DFT results

Q: What does HSE06 ΔSCF on r²SCAN+rVV10 geometries give for a surface Hf atom (bonded to 4 O and 2 F, and to F of the adsorbate; 1.1 Å below the adsorbate-free surface's top heavy atom) beside intact adsorbed hexafluoroacetylacetone (enol) on fluorinated monoclinic HfO2(001), with 7.6 bridging F per nm² (coverage 0.95 per nm²) (remark: its lab check passed, but had no case like this; one of several forms of this termination; the surface is metastable, as it has a lower form; at best metastable, as a reacted form is lower; less sure for a transition metal in a compound)?
A: The Hf 4f7/2 BE shift from the substrate signal is 0.83 eV.